Mg4GeSiO8 in F-43m, no. 216 / MACE-MPA-0 (machine-learned potential) / volume 10.1 Å^3/atom